First-principles data

| crystal | symmetry | case | theory | remark | result |
|---|---|---|---|---|---|
| tetragonal barium titanate | - | Ba-site C, using elemental reference phases for the atomic chemical potentials | HSE06 | the perfect host is probably unstable at 0 K; not checked against measurements | formation energy with Fermi level in mid gap 5.10 eV; most stable charge with Fermi level in mid gap 2 e; formation energy with Fermi level at valence band top (charge +2) 1.74 eV; formation energy with Fermi level at valence band top (charge 0) 8.32 eV |
| zinc-blende InSb | F-43m | interstitial Al, with the pure elements as reservoirs | rev-vdW-DF2 with HSE06 band edges | an unsure finite-size correction; a lower state may be missing; not checked against measurements | formation energy with Fermi level in mid gap 1.26 eV; most stable charge with Fermi level in mid gap 1 e |